Simulation summary

Compound  Case  Theory  Remark  Mean optical permittivity
La:ZrO$_2$ (polar Pca2_1, 12.5% cation substitution, dopants clustered on adjacent sites, compensating vacancies on 3.12% of O sites)  relaxed lattice, Zr$_{28}$La$_4$O$_{62}$ simulation cell  r²SCAN  not checked against measurements; the polar phase is strongly distorted  4.91
polar orthorhombic ZrO$_2$ (space group Pca2_1) with 3.12% of the cations replaced by Sc and 1.56% of the anions replaced by F  0 GPa, Zr$_{31}$ScO$_{63}$F quasirandom supercell, single configuration  HSE  not checked against measurements  4.64
charge-compensated Ca-doped tetragonal Hf$_{0.5}$Zr$_{0.5}$O$_2$ (P42/nmc) with Ca on 3.12% of cation sites and vacancies on 1.56% of O sites  in-plane cell vectors of the polar phase's (111) plane scaled by +2% biaxial strain, own orientation of lowest energy, one special quasi-random Zr$_{16}$Hf$_{15}$CaO$_{63}$ cell  r²SCAN  not checked against measurements; the tetragonal cell is distorted, and is tetragonal only on average  4.79
monoclinic Hf$_{0.5}$Zr$_{0.5}$O$_2$ (P21/c) containing W substituents at 6.25% of cation sites, with charge neutrality kept by cation vacancies at 3.12% of cation sites  0 GPa, Zr$_{15}$Hf$_{14}$W$_2$O$_{64}$ quasirandom supercell, single configuration  LDA  not checked against measurements  5.28